Relaxed structures from a DFT study of Re on Cd's site in Mg3CdTe4 (P-43m)

They can include metastable forms and reference structures, such as a clean host or a free molecule. Learned potentials proposed many of the starting structures, and made any amorphous part.

A periodic cell (Cd11Mg36ReTe48, charge +1, atomic moments summing to 3.2 μB), relaxed in r2SCAN+rVV10:
96
Lattice="6.4584 12.9167 6.4584 6.4584 6.4584 -12.9167 -6.4584 12.9167 -6.4584" pbc="T T T"
Mg 3.235 12.897 -16.13
Te 1.605 17.767 -14.622
Mg 3.206 16.173 -12.968
Cd -0.052 12.965 -12.909
Cd -0.007 19.377 -12.933
Mg 3.214 22.589 -12.943
Cd 6.451 25.793 -12.921
Mg 3.127 9.781 -12.843
Te 4.825 11.323 -11.3
Te 1.635 14.574 -11.312
Te -1.639 17.748 -11.292
Te 4.795 17.758 -11.32
Te 1.62 21.011 -11.299
Te 4.803 24.176 -11.293
Te 8.085 27.427 -11.277
Te 8.107 21.003 -11.247
Mg 6.439 9.67 -9.774
Mg -0.018 9.694 -9.673
Mg 3.22 12.944 -9.698
Mg 0.02 16.171 -9.707
Mg 6.422 16.159 -9.729
Mg 3.213 19.38 -9.701
Mg 6.436 22.594 -9.689
Mg 3.22 25.816 -9.695
Mg 6.457 29.07 -9.749
Mg -3.246 12.931 -9.615
Mg 9.686 19.372 -9.627
Te 4.837 8.067 -8.167
Te 8.078 11.236 -8.156
Te 1.649 11.28 -8.117
Te -1.592 14.552 -8.104
Te 4.82 14.562 -8.11
Te 8.042 17.746 -8.107
Te 1.631 17.76 -8.082
Te 4.79 21.021 -8.092
Te 1.629 24.203 -8.083
Te 8.039 24.222 -8.089
Te 4.799 27.506 -8.133
Te 11.297 20.989 -7.877
Mg 9.579 16.053 -6.555
Mg 3.245 9.665 -6.505
Cd 0.047 12.918 -6.462
Cd 6.437 12.878 -6.51
Mg 3.227 16.147 -6.469
Mg -3.132 16.237 -6.547
Cd 6.409 19.377 -6.463
Re 12.91 19.373 -6.454
Cd 0.041 6.411 -6.445
Mg -3.128 9.588 -6.363
Cd 0.029 19.425 -6.445
Mg 3.22 22.618 -6.441
Te -4.835 14.524 -5.051
Te 11.297 17.75 -5.061
Te 4.822 11.259 -4.853
Te 1.651 8.095 -4.844
Te -1.584 11.284 -4.821
Te 1.659 14.548 -4.82
Te 8.065 14.509 -4.84
Te 4.811 17.732 -4.818
Te -1.598 17.753 -4.824
Te 8.053 21.006 -4.823
Te 1.639 21.055 -4.76
Te 4.787 24.225 -4.786
Mg -3.229 12.906 -3.296
Mg 9.688 19.373 -3.294
Mg 0.017 3.216 -3.157
Mg 3.252 6.488 -3.238
Mg 0.045 9.69 -3.215
Mg 6.46 9.693 -3.236
Mg 3.248 12.901 -3.238
Mg 0.014 16.13 -3.232
Mg 6.449 16.127 -3.239
Mg 3.222 19.356 -3.22
Mg -0.01 22.624 -3.154
Te -1.639 8.113 -1.659
Te -1.657 14.54 -1.675
Te 8.126 17.719 -1.673
Te 1.64 4.868 -1.641
Te 4.832 8.117 -1.619
Te 1.66 11.292 -1.614
Te 4.824 14.544 -1.629
Te 1.642 17.713 -1.626
Te -1.642 20.974 -1.644
Te 4.846 20.968 -1.627
Te 1.616 24.22 -1.388
Cd 0.004 6.511 -0.009
Mg 3.259 9.716 0.034
Cd 0.002 12.93 -0.008
Cd 6.458 12.919 0.009
Mg 3.237 16.129 0.019
Mg 9.673 16.133 0.024
Te 1.646 8.116 1.639
Te 4.848 11.311 1.701
Te 8.078 14.536 1.687
Te 4.846 17.699 1.672
Mg 3.22 6.44 3.201

A periodic cell (Cd11Mg36ReTe48, charge -1, atomic moments summing to 3 μB), relaxed in r2SCAN+rVV10:
96
Lattice="6.4584 12.9167 6.4584 6.4584 6.4584 -12.9167 -6.4584 12.9167 -6.4584" pbc="T T T"
Re 0.003 19.368 -19.365
Te 1.632 17.74 -14.57
Te 4.808 20.998 -14.565
Mg 3.219 16.153 -12.928
Cd -0.003 19.372 -12.937
Mg 3.228 22.603 -12.928
Te 4.823 11.271 -11.279
Te 1.637 14.551 -11.283
Te -1.634 17.74 -11.284
Te 4.824 17.737 -11.283
Te 1.634 21.006 -11.284
Te 4.828 24.192 -11.282
Mg 6.492 9.634 -9.741
Mg 3.234 12.908 -9.694
Mg -0.006 16.137 -9.687
Mg 6.467 16.151 -9.681
Mg 3.232 19.375 -9.684
Mg 0.004 22.606 -9.684
Mg 6.473 22.602 -9.68
Mg 3.238 25.842 -9.687
Mg 9.686 25.82 -9.686
Mg 6.425 29.103 -9.738
Mg 9.739 19.401 -9.626
Te 4.821 8.087 -8.113
Te 1.635 11.28 -8.092
Te 8.08 11.27 -8.105
Te -1.64 14.552 -8.098
Te 4.821 14.552 -8.094
Te 1.632 17.738 -8.094
Te 8.1 17.738 -8.09
Te 4.824 21.012 -8.085
Te 1.64 24.204 -8.088
Te 8.106 24.186 -8.073
Te 4.833 27.478 -8.098
Te 11.351 20.941 -8.01
Mg 3.237 9.673 -6.47
Cd -0.015 12.914 -6.461
Cd 6.474 12.916 -6.46
Mg 3.232 16.149 -6.454
Cd 6.478 19.378 -6.452
Mg 9.729 22.555 -6.474
Cd 6.45 25.828 -6.461
Mg 3.224 29.05 -6.455
Mg -3.266 16.101 -6.44
Mg 9.73 16.186 -6.436
Cd 0.004 19.378 -6.442
Mg 3.23 22.608 -6.439
Te -4.879 14.485 -4.9
Te 11.341 17.801 -4.893
Te 1.639 8.091 -4.822
Te -1.637 11.279 -4.82
Te 4.823 11.278 -4.828
Te 1.634 14.549 -4.823
Te 8.107 14.56 -4.83
Te -1.645 17.729 -4.836
Te 4.826 17.746 -4.816
Te 1.628 21.019 -4.807
Te 8.098 21.015 -4.811
Te 4.818 24.208 -4.807
Mg -3.274 12.94 -3.283
Mg 9.728 19.342 -3.28
Mg 3.225 6.45 -3.222
Mg -0.002 9.69 -3.233
Mg 3.233 12.916 -3.226
Mg -0.012 16.143 -3.229
Mg 6.475 16.15 -3.227
Mg -3.223 19.366 -3.223
Mg 3.227 19.383 -3.217
Mg 6.45 22.597 -3.226
Mg 0.038 22.651 -3.169
Mg 3.188 25.802 -3.175
Te 1.638 4.814 -1.636
Te -1.636 8.093 -1.635
Te 4.823 8.095 -1.633
Te 1.639 11.277 -1.629
Te 4.831 14.554 -1.633
Te 1.634 17.731 -1.628
Te 8.11 17.747 -1.637
Te -1.64 21.015 -1.639
Te 4.814 21.018 -1.617
Te 1.58 24.265 -1.554
Cd 0.001 6.445 0.002
Mg 3.244 9.697 0.019
Cd 0.003 12.933 0.003
Cd 6.465 12.92 0.025
Mg 3.238 16.144 0.019
Cd 0.003 19.393 0.003
Cd 6.456 19.365 -0.002
Mg 3.191 22.643 -0.014
Te 1.64 8.09 1.64
Te 1.646 21.012 1.647
Te 4.832 11.284 1.658
Te 1.654 14.539 1.655
Te 8.101 14.552 1.657
Te 4.841 17.73 1.651
Mg 6.428 16.093 3.285

A periodic cell (Cd11Mg36ReTe48, atomic moments summing to 2.3 μB), relaxed in r2SCAN+rVV10:
96
Lattice="6.4584 12.9167 6.4584 6.4584 6.4584 -12.9167 -6.4584 12.9167 -6.4584" pbc="T T T"
Te 1.619 17.755 -14.636
Te 4.813 27.431 -14.544
Mg 3.209 16.171 -12.967
Cd 0.002 19.371 -12.966
Re 6.454 6.462 -12.912
Mg 3.182 9.742 -12.866
Mg 3.228 22.582 -12.939
Cd 6.457 25.797 -12.913
Te 4.83 11.315 -11.282
Te 1.643 14.57 -11.304
Te -1.621 17.748 -11.304
Te 4.8 17.75 -11.306
Te 1.621 21 -11.302
Te 4.816 24.167 -11.286
Te 8.111 20.991 -11.242
Mg 6.487 9.652 -9.784
Mg 6.438 29.081 -9.788
Mg -0.028 9.701 -9.67
Mg 3.226 12.936 -9.694
Mg 0.022 16.17 -9.703
Mg 6.431 16.15 -9.711
Mg 3.222 19.385 -9.694
Mg 0.016 22.611 -9.688
Mg 6.454 22.591 -9.676
Mg 3.235 25.821 -9.688
Mg -3.259 12.913 -9.576
Mg 9.704 19.384 -9.584
Te 4.839 8.075 -8.173
Te 8.087 11.242 -8.131
Te 1.65 11.28 -8.107
Te -1.589 14.567 -8.094
Te 4.82 14.558 -8.094
Te 8.044 17.732 -8.086
Te 1.639 17.759 -8.08
Te 4.791 21.026 -8.079
Te 1.633 24.21 -8.073
Te 8.062 24.213 -8.079
Te 4.813 27.504 -8.129
Te 11.306 20.981 -7.897
Mg 3.256 9.663 -6.499
Cd 0.038 12.919 -6.459
Cd 6.456 12.889 -6.486
Mg 9.628 16.09 -6.501
Mg -3.169 16.199 -6.5
Mg 3.232 16.151 -6.453
Cd 6.419 19.38 -6.455
Cd 6.418 25.865 -6.455
Mg -3.18 9.628 -6.405
Cd 0.026 19.412 -6.434
Mg 3.216 22.621 -6.422
Te -4.835 14.517 -5.024
Te 11.311 17.763 -5.037
Te 1.659 8.09 -4.84
Te -1.587 11.266 -4.831
Te 4.825 11.264 -4.837
Te 1.661 14.546 -4.811
Te 8.074 14.519 -4.82
Te -1.602 17.748 -4.816
Te 4.811 17.741 -4.805
Te 1.632 21.047 -4.76
Te 8.051 21.026 -4.823
Te 4.788 24.235 -4.783
Mg -3.239 12.921 -3.332
Mg 9.71 19.362 -3.336
Mg -3.213 6.43 -3.214
Mg 3.261 6.474 -3.239
Mg 0.042 9.683 -3.22
Mg 3.258 12.91 -3.219
Mg 0.007 16.127 -3.224
Mg 6.463 16.143 -3.224
Mg -3.233 19.357 -3.241
Mg 3.215 19.366 -3.204
Mg 0 3.193 -3.128
Mg 0.012 22.637 -3.118
Te -1.631 8.103 -1.65
Te -1.653 14.527 -1.666
Te 8.137 17.737 -1.67
Te 1.655 4.86 -1.638
Te 4.838 8.113 -1.621
Te 1.662 11.285 -1.615
Te 4.845 14.547 -1.612
Te 1.641 17.704 -1.613
Te 4.838 20.977 -1.619
Te 1.605 24.23 -1.413
Cd 0.008 6.485 -0.002
Mg 3.264 9.713 0.039
Cd 0.007 12.928 0
Cd 6.472 12.924 0.045
Mg 3.243 16.125 0.034
Mg 9.679 16.137 0.011
Cd 6.49 19.331 0.007
Te 1.647 8.108 1.644
Te 1.644 20.962 1.641
Te 4.847 11.306 1.713
Te 8.1 14.548 1.695
Te 4.856 17.699 1.672

A periodic cell (Cd11Mg36ReTe48, charge +2, atomic moments summing to 0.8 μB), relaxed in r2SCAN+rVV10:
96
Lattice="6.4584 12.9167 6.4584 6.4584 6.4584 -12.9167 -6.4584 12.9167 -6.4584" pbc="T T T"
Re 0 19.367 -19.368
Te 1.484 20.883 -17.888
Mg 3.239 12.905 -16.133
Mg 0.072 16.121 -16.109
Mg 3.262 19.302 -16.109
Te 4.809 14.571 -14.562
Te 4.801 21.008 -14.571
Te 1.619 17.759 -14.525
Te 4.828 27.448 -14.544
Cd -0.004 12.925 -12.909
Cd 6.457 12.982 -12.915
Mg -3.216 16.16 -12.924
Mg 3.234 16.151 -12.899
Cd -0.006 19.375 -12.854
Cd 6.457 19.375 -12.914
Mg 3.216 22.587 -12.912
Cd 6.454 25.785 -12.916
Mg 3.193 9.714 -12.837
Te 4.839 11.304 -11.299
Te 1.63 14.552 -11.279
Te 8.102 14.572 -11.27
Te -1.65 17.732 -11.261
Te 4.818 17.756 -11.277
Te 1.633 21.013 -11.263
Te 8.113 21.016 -11.258
Te 4.822 24.176 -11.284
Te 8.082 27.443 -11.286
Mg 3.193 6.532 -9.655
Mg -0.013 9.7 -9.67
Mg 6.381 9.713 -9.654
Mg 3.232 12.928 -9.683
Mg 9.674 12.91 -9.698
Mg -3.202 12.99 -9.718
Mg 0.011 16.156 -9.68
Mg 6.445 16.154 -9.696
Mg 9.652 19.311 -9.718
Mg 3.215 19.37 -9.672
Mg 6.448 22.592 -9.676
Mg 3.235 25.821 -9.702
Te 4.83 8.074 -8.07
Te 1.651 11.272 -8.105
Te 8.095 11.252 -8.12
Te -1.616 14.532 -8.082
Te 4.829 14.558 -8.097
Te 1.618 17.751 -8.068
Te 8.067 17.765 -8.081
Te 4.799 21.022 -8.085
Te 1.639 24.2 -8.107
Te 8.104 24.175 -8.081
Te 4.823 27.483 -8.119
Te 11.433 20.882 -7.935
Cd 0.004 6.465 -6.457
Cd 0.059 12.917 -6.46
Cd 6.471 12.922 -6.477
Mg 3.228 16.147 -6.464
Mg 9.652 16.126 -6.535
Mg -3.2 16.171 -6.532
Cd 6.397 19.381 -6.455
Mg 3.201 22.605 -6.454
Mg -3.198 9.662 -6.38
Mg 3.233 9.698 -6.444
Cd -0.024 19.381 -6.441
Te 11.423 17.863 -4.965
Te 1.633 8.094 -4.825
Te -1.612 11.3 -4.835
Te 4.844 11.29 -4.836
Te 1.649 14.554 -4.821
Te 8.126 14.569 -4.836
Te -1.665 17.709 -4.818
Te 4.806 17.743 -4.816
Te 1.617 21.027 -4.785
Te 8.061 21.002 -4.825
Te 4.791 24.201 -4.806
Mg 0.075 3.254 -3.26
Mg 6.457 16.147 -3.253
Mg -0.082 22.587 -3.26
Mg 3.229 6.47 -3.223
Mg 0.013 9.692 -3.22
Mg 6.449 9.688 -3.226
Mg 3.241 12.911 -3.241
Mg 0.002 16.13 -3.237
Mg 3.211 19.364 -3.218
Te 4.828 14.563 -1.656
Te 8.106 17.741 -1.662
Te 1.614 4.845 -1.616
Te 4.814 8.1 -1.625
Te 1.636 11.298 -1.637
Te 1.63 17.718 -1.632
Te 4.793 21.024 -1.628
Te 1.49 24.322 -1.486
Cd 6.457 12.922 -0.058
Mg 3.217 9.697 -0.01
Mg 3.237 16.133 -0.006
Te 4.83 11.309 1.613
Te 8.087 14.542 1.606
Te 4.833 17.715 1.651

A periodic cell (Cd11Mg36ReTe48, charge -1, atomic moments summing to 3.3 μB), relaxed in r2SCAN+rVV10:
96
Lattice="6.4584 12.9167 6.4584 6.4584 6.4584 -12.9167 -6.4584 12.9167 -6.4584" pbc="T T T"
Te 1.439 20.825 -17.918
Mg 3.131 19.437 -16.214
Mg 3.227 12.918 -16.143
Mg 0.055 16.124 -16.051
Te 4.78 21.017 -14.584
Te 4.826 14.547 -14.545
Te 1.683 17.755 -14.496
Mg 3.246 9.668 -12.913
Cd 0.001 12.91 -12.91
Cd 6.46 12.9 -12.909
Mg -3.225 16.15 -12.915
Mg 3.252 16.142 -12.885
Cd 0 19.384 -12.897
Cd 6.429 19.394 -12.942
Mg 3.213 22.638 -12.933
Cd 6.453 25.86 -12.919
Te 4.834 11.26 -11.275
Te 1.648 14.536 -11.266
Te -1.632 17.739 -11.263
Te 4.844 17.743 -11.261
Te 1.643 21.025 -11.264
Te 4.808 24.229 -11.286
Te 8.096 27.478 -11.271
Mg 6.52 9.607 -9.753
Mg 3.155 25.93 -9.774
Mg 0.003 9.695 -9.675
Mg -3.239 12.923 -9.677
Mg 3.261 12.904 -9.671
Mg 9.672 12.911 -9.672
Mg 0.005 16.135 -9.673
Mg 6.478 16.138 -9.669
Mg 3.237 19.38 -9.676
Mg 9.65 19.407 -9.716
Mg 6.442 22.628 -9.706
Mg 3.2 6.527 -9.586
Te 1.637 11.289 -8.076
Te 8.055 11.281 -8.11
Te 4.843 14.541 -8.082
Te -1.645 14.558 -8.081
Te 1.643 17.736 -8.086
Te 8.087 17.776 -8.117
Te 4.838 21.018 -8.09
Te 1.649 24.229 -8.11
Te 8.1 24.189 -8.089
Te 4.817 27.444 -8.075
Te 4.839 8.151 -8.041
Mg 10.579 17.037 -7.084
Re 12.551 19.015 -6.682
Cd -0.007 6.468 -6.45
Mg -3.256 9.715 -6.456
Mg 3.259 16.147 -6.454
Cd -0.019 19.355 -6.451
Cd 6.477 19.374 -6.452
Mg 3.231 22.621 -6.479
Mg 3.251 9.733 -6.417
Cd -0.012 12.918 -6.447
Cd 6.586 13.032 -6.362
Mg -3.317 16.051 -6.395
Te 8.29 14.744 -4.982
Te 1.658 20.995 -4.861
Te 1.638 8.107 -4.814
Te -1.658 11.299 -4.81
Te 4.862 11.334 -4.817
Te 1.636 14.561 -4.82
Te -1.679 17.718 -4.836
Te 4.856 17.732 -4.81
Te 8.094 21.019 -4.809
Te 4.818 24.196 -4.809
Te 11.351 17.823 -4.553
Mg 6.563 16.07 -3.31
Mg 0.019 22.582 -3.254
Mg 0 3.218 -3.215
Mg 3.218 6.453 -3.211
Mg -0.016 9.702 -3.231
Mg 6.457 9.711 -3.219
Mg 3.243 12.929 -3.222
Mg -0.017 16.157 -3.233
Mg 3.248 19.369 -3.243
Te 4.846 14.576 -1.654
Te -1.613 21.002 -1.672
Te 1.64 4.805 -1.62
Te 4.822 8.098 -1.634
Te 1.63 11.292 -1.638
Te 8.067 17.739 -1.61
Te 1.63 17.756 -1.644
Te 4.81 21.027 -1.625
Te 1.599 24.21 -1.641
Mg 3.228 9.698 0.002
Cd 6.449 12.916 -0.008
Mg 3.242 16.161 -0.027
Te 1.639 8.092 1.629
Te 4.819 11.29 1.632
Te 1.613 14.589 1.588
Te 8.091 14.553 1.635
Te 4.823 17.739 1.647
Te 4.824 14.522 4.822

A periodic cell (Cd5Mg18ReTe24, charge +3, net moment 2 μB), relaxed in HSE06 with forces of up to 0.18 eV/Å left:
48
Lattice="6.4584 -6.4584 6.4584 6.4584 -6.4584 -6.4584 6.4584 12.9167 0" pbc="T T T"
Re 6.45 -6.445 -6.441
Te 7.932 -4.979 -4.981
Te 11.435 4.983 -4.983
Te 11.271 -1.672 -4.817
Te 8.101 1.671 -4.814
Mg 9.687 0 -3.267
Mg 9.776 -6.55 -3.182
Mg 6.358 -3.147 -3.183
Mg 13.011 3.146 -3.181
Mg 9.596 6.556 -3.181
Te 11.246 -4.802 -1.666
Te 8.12 -1.671 -1.685
Te 11.255 1.668 -1.682
Te 8.129 4.801 -1.669
Te 8.105 -8.1 -1.646
Te 14.502 -1.596 -1.604
Te 4.872 1.595 -1.598
Te 11.27 8.101 -1.641
Te 11.436 -11.433 -1.468
Te 7.923 11.442 -1.463
Mg 16.054 -3.297 -0.117
Mg 3.313 3.294 -0.115
Cd 6.46 -6.46 -0.01
Cd 12.898 -6.365 -0.002
Mg 9.697 -3.212 0.004
Cd 6.559 -0.027 -0.002
Cd 12.818 0.021 -0.003
Mg 9.676 3.211 0.003
Cd 6.478 6.362 -0.003
Mg 9.618 -9.613 0.11
Mg 9.755 9.615 0.108
Te 11.262 -8.042 1.639
Te 8.079 -4.833 1.609
Te 4.866 -1.656 1.636
Te 14.502 1.659 1.636
Te 11.291 4.835 1.607
Te 8.107 8.049 1.636
Te 11.259 -1.626 1.652
Te 8.113 1.627 1.651
Mg 9.737 -6.328 3.193
Mg 6.591 -3.166 3.191
Mg 12.897 -3.217 3.221
Mg 9.685 0 3.247
Mg 6.472 3.216 3.219
Mg 12.773 3.164 3.19
Mg 9.635 6.333 3.189
Te 8.063 -1.598 4.878
Te 11.307 1.596 4.88

A periodic cell (Cd5Mg18ReTe24, charge +2, net moment 1 μB), relaxed in HSE06:
48
Lattice="6.4584 -6.4584 6.4584 6.4584 -6.4584 -6.4584 6.4584 12.9167 0" pbc="T T T"
Re 6.451 -6.453 -6.446
Te 7.95 -4.968 -4.964
Te 11.418 4.971 -4.964
Te 11.272 -1.671 -4.823
Te 8.099 1.671 -4.82
Mg 9.687 0 -3.265
Mg 9.731 -6.525 -3.226
Mg 6.392 -3.192 -3.229
Mg 12.976 3.193 -3.23
Mg 9.641 6.53 -3.226
Te 11.241 -4.815 -1.664
Te 8.113 -1.671 -1.688
Te 11.263 1.667 -1.685
Te 8.134 4.813 -1.667
Te 4.811 -4.81 -1.642
Te 14.505 -1.612 -1.61
Te 4.869 1.609 -1.604
Te 14.562 4.811 -1.649
Te 11.422 -11.421 -1.487
Mg 16.098 -3.255 -0.075
Mg 3.273 3.253 -0.076
Cd 6.46 -6.459 -0.013
Cd 12.892 -6.39 0.005
Mg 9.689 -3.218 0
Cd 6.535 -0.036 -0.003
Cd 12.843 0.03 -0.002
Mg 9.684 3.217 -0.001
Cd 6.486 6.386 0.002
Mg 9.652 -9.65 0.074
Mg 9.717 9.654 0.07
Te 11.254 -8.049 1.648
Te 8.083 -4.831 1.621
Te 4.862 -1.665 1.642
Te 11.264 -1.627 1.643
Te 8.108 1.627 1.642
Te 14.505 1.668 1.644
Te 11.287 4.835 1.618
Te 8.115 8.056 1.644
Mg 9.699 -6.373 3.239
Mg 6.544 -3.21 3.236
Mg 12.905 -3.213 3.225
Mg 9.686 0 3.247
Mg 6.463 3.212 3.223
Mg 12.822 3.213 3.238
Mg 9.67 6.377 3.234
Te 8.072 -1.606 4.872
Te 11.3 1.603 4.873
Te 14.397 4.972 4.974

A periodic cell (Cd5Mg18ReTe24, charge +1, net moment 4 μB), relaxed in HSE06:
48
Lattice="6.4584 -6.4584 6.4584 6.4584 -6.4584 -6.4584 6.4584 12.9167 0" pbc="T T T"
Te 8.095 -4.823 -5.051
Te 11.292 4.848 -5.052
Te 11.324 -1.598 -4.826
Te 8.067 1.617 -4.826
Mg 9.7 -6.476 -3.329
Mg 6.457 -3.222 -3.318
Mg 12.933 3.243 -3.322
Mg 9.691 6.498 -3.325
Mg 9.696 0.011 -3.24
Te 8.068 -8.051 -1.72
Te 4.868 -4.848 -1.714
Te 11.236 -4.83 -1.693
Te 8.119 -1.69 -1.689
Te 11.279 1.708 -1.69
Te 8.156 4.848 -1.692
Te 14.5 -1.614 -1.617
Te 4.896 1.633 -1.612
Te 11.295 -11.273 -1.407
Te 1.634 -1.621 -1.409
Mg 16.05 -3.314 -0.085
Mg 3.343 3.333 -0.085
Cd 6.472 -6.449 -0.006
Cd 12.861 -6.434 -0.016
Mg 3.358 -3.329 0.049
Mg 9.684 -3.256 0.008
Cd 6.537 -0.044 -0.01
Cd 12.866 0.064 -0.014
Mg 9.713 3.276 0.005
Cd 6.534 6.45 -0.014
Mg 9.573 -9.566 0.052
Te 11.28 -1.631 1.608
Te 8.118 1.655 1.613
Te 11.228 -8.043 1.666
Te 8.088 -4.847 1.678
Te 4.9 -1.683 1.652
Te 14.491 1.704 1.655
Te 11.308 4.867 1.675
Te 8.165 8.064 1.666
Mg 12.93 -3.203 3.212
Mg 9.699 0.01 3.195
Mg 6.46 3.223 3.212
Mg 9.684 -6.419 3.324
Mg 6.509 -3.247 3.31
Mg 12.881 3.265 3.311
Mg 9.711 6.438 3.32
Te 8.1 -1.581 4.834
Te 11.295 1.6 4.838
Re 6.464 -6.446 6.456

A periodic cell (Cd5Mg18ReTe24, net moment 3 μB), relaxed in HSE06:
48
Lattice="6.4584 -6.4584 6.4584 6.4584 -6.4584 -6.4584 6.4584 12.9167 0" pbc="T T T"
Te 8.089 -4.826 -5.039
Te 11.299 4.851 -5.04
Te 11.32 -1.593 -4.826
Te 8.071 1.613 -4.827
Mg 9.673 -6.45 -3.355
Mg 12.912 3.263 -3.35
Mg 9.721 6.475 -3.353
Mg 6.479 -3.24 -3.347
Mg 9.697 0.012 -3.226
Te 8.069 -8.054 -1.722
Te 4.868 -4.842 -1.716
Te 11.234 -4.837 -1.682
Te 8.106 -1.681 -1.678
Te 11.291 1.702 -1.678
Te 8.161 4.855 -1.683
Te 14.511 -1.634 -1.628
Te 4.884 1.652 -1.622
Te 11.3 -11.286 -1.421
Te 1.635 -1.614 -1.428
Mg 16.086 -3.291 -0.051
Mg 3.307 3.31 -0.051
Mg 9.602 -9.595 0.014
Cd 12.86 -6.451 -0.01
Cd 6.471 -6.45 -0.011
Mg 3.33 -3.302 0.013
Mg 9.673 -3.256 0.011
Re 0.011 0.009 -0.003
Cd 6.5 -0.04 -0.011
Cd 12.898 0.057 -0.014
Mg 9.722 3.276 0.01
Cd 6.535 6.466 -0.01
Te 11.285 -1.63 1.607
Te 8.109 1.652 1.608
Te 11.221 -8.048 1.666
Te 8.086 -4.842 1.683
Te 4.887 -1.682 1.653
Te 14.503 1.704 1.654
Te 11.309 4.864 1.683
Te 8.17 8.068 1.664
Mg 12.942 -3.199 3.217
Mg 9.697 0.011 3.198
Mg 6.449 3.219 3.216
Mg 9.665 -6.445 3.342
Mg 6.466 -3.265 3.332
Mg 12.922 3.284 3.332
Mg 9.73 6.467 3.341
Te 8.1 -1.586 4.825
Te 11.294 1.605 4.829

A periodic cell (Cd5Mg18ReTe24, net moment 5 μB), relaxed in HSE06:
48
Lattice="6.4584 -6.4584 6.4584 6.4584 -6.4584 -6.4584 6.4584 12.9167 0" pbc="T T T"
Te 8.066 -4.847 -4.871
Te 11.326 4.869 -4.871
Te 11.293 -1.624 -4.837
Te 8.099 1.645 -4.837
Mg 9.684 -6.457 -3.257
Mg 6.462 -3.229 -3.252
Mg 12.929 3.249 -3.252
Mg 9.709 6.48 -3.257
Mg 9.697 0.011 -3.243
Te 11.28 -4.82 -1.655
Te 8.105 -1.635 -1.655
Te 11.29 1.654 -1.653
Te 8.115 4.839 -1.658
Te 8.104 -8.087 -1.643
Te 4.832 -4.811 -1.64
Te 1.611 -1.591 -1.602
Te 14.552 -1.625 -1.636
Te 4.843 1.644 -1.634
Mg 9.695 -9.685 -0.002
Cd 6.469 -6.45 -0.011
Cd 12.911 -6.449 -0.011
Mg 3.239 -3.212 -0.002
Mg 9.692 -3.229 -0.009
Mg 16.159 -3.216 -0.009
Cd 6.486 0.003 -0.012
Cd 12.911 0.013 -0.012
Mg 3.234 3.235 -0.01
Mg 9.702 3.249 -0.009
Cd 6.485 6.465 -0.012
Te 11.279 -8.079 1.632
Te 8.1 -4.82 1.629
Te 4.845 -1.628 1.627
Te 11.285 -1.626 1.624
Te 8.108 1.648 1.623
Te 14.547 1.649 1.627
Te 11.293 4.84 1.629
Te 8.113 8.101 1.632
Mg 9.69 -6.442 3.241
Mg 6.47 -3.231 3.236
Mg 12.926 -3.217 3.218
Mg 9.697 0.012 3.222
Mg 6.465 3.237 3.218
Mg 12.921 3.251 3.236
Mg 9.703 6.464 3.241
Te 8.1 -1.622 4.821
Te 11.295 1.642 4.823
Te 4.866 -4.848 4.857
Re 6.467 -6.448 6.449

A periodic cell (Cd5Mg18ReTe24, charge -1, net moment 4 μB), relaxed in HSE06:
48
Lattice="6.4584 -6.4584 6.4584 6.4584 -6.4584 -6.4584 6.4584 12.9167 0" pbc="T T T"
Re 6.465 -6.467 -6.446
Te 8.051 -4.866 -4.892
Te 11.321 4.866 -4.892
Te 11.28 -1.628 -4.829
Te 8.084 1.637 -4.829
Mg 9.647 -6.448 -3.28
Mg 6.475 -3.262 -3.278
Mg 12.897 3.262 -3.28
Mg 9.724 6.45 -3.281
Mg 12.901 -3.231 -3.225
Mg 9.682 0.005 -3.229
Mg 6.46 3.238 -3.225
Te 4.826 -4.821 -1.643
Te 11.26 -4.837 -1.644
Te 8.085 -1.642 -1.644
Te 14.546 -1.641 -1.637
Te 4.823 1.643 -1.633
Te 11.283 1.647 -1.644
Te 8.11 4.839 -1.648
Te 14.552 4.816 -1.645
Te 8.05 11.322 -1.56
Te 11.333 -11.332 -1.549
Cd 12.893 -6.47 0.004
Mg 3.219 -3.217 -0.015
Mg 9.669 -3.244 0.003
Mg 16.163 -3.211 0.014
Cd 6.445 -0.014 -0.002
Cd 12.924 0.015 -0.005
Mg 3.205 3.216 0.014
Mg 9.697 3.248 0.003
Mg 16.159 3.212 -0.016
Cd 6.479 6.471 0.003
Cd 12.918 6.453 -0.012
Te 11.262 -8.089 1.647
Te 8.084 -4.832 1.65
Te 4.831 -1.65 1.645
Te 11.277 -1.634 1.625
Te 8.088 1.64 1.627
Te 14.54 1.649 1.643
Te 8.111 8.088 1.646
Te 11.285 4.835 1.651
Mg 9.684 0.004 3.228
Mg 9.652 -6.486 3.277
Mg 6.428 -3.266 3.277
Mg 12.942 3.264 3.273
Mg 9.722 6.491 3.281
Te 8.091 -1.627 4.823
Te 11.28 1.631 4.826

A periodic cell (Cd5Mg18ReTe24, charge +5), relaxed in HSE06 with forces of up to 0.20 eV/Å left:
48
Lattice="6.4584 -6.4584 6.4584 6.4584 -6.4584 -6.4584 6.4584 12.9167 0" pbc="T T T"
Te 7.882 -5.027 -5.034
Te 11.448 5.011 -5.032
Te 11.294 -1.668 -4.782
Te 8.066 1.655 -4.785
Mg 9.678 -0.006 -3.284
Mg 9.904 -6.6 -3.103
Mg 6.297 -3.031 -3.094
Mg 13.039 3.026 -3.106
Mg 9.457 6.58 -3.106
Te 11.263 -4.765 -1.653
Te 8.154 -1.671 -1.673
Te 11.207 1.649 -1.669
Te 8.094 4.745 -1.655
Te 14.534 4.837 -1.716
Te 11.29 8.049 -1.705
Te 14.499 -1.563 -1.577
Te 4.862 1.541 -1.57
Mg 15.927 -3.403 -0.181
Mg 3.442 3.397 -0.187
Cd 12.916 6.44 -0.052
Cd 12.899 -6.326 -0.011
Mg 9.684 -3.228 0.02
Cd 6.645 0.001 -0.007
Cd 12.719 -0.031 -0.011
Re 19.362 -0.006 -0.003
Mg 9.67 3.206 0.018
Cd 6.47 6.308 -0.007
Mg 3.424 -3.422 0.152
Mg 15.936 3.395 0.155
Te 11.284 -8.068 1.571
Te 8.044 -4.872 1.599
Te 4.871 -1.614 1.568
Te 14.477 1.593 1.57
Te 11.31 4.851 1.596
Te 8.071 8.062 1.573
Te 11.219 -1.655 1.683
Te 8.137 1.633 1.684
Mg 9.845 -6.273 3.069
Mg 6.672 -3.047 3.067
Mg 12.672 3.019 3.065
Mg 9.516 6.261 3.067
Mg 12.859 -3.242 3.227
Mg 6.496 3.22 3.226
Mg 9.678 -0.011 3.268
Te 8.038 -1.614 4.917
Te 11.316 1.587 4.921
Te 5.021 -5.021 5.013
Te 14.311 5.004 5.024
